SCC-DFTB (tight binding) predicts that a (311) slab of elemental silver (Ag) (4.9-Å-thick slab) has a surface energy of 1.16 J/m2. Experiment gives Ag (Fm-3m) a mean surface energy of 1.14 J/m².
AM05 predicts that a (11-20) slab of In3Al2P3Sb2 (R3m) (8.4-Å-thick slab) has an ionization energy of 4.84 eV.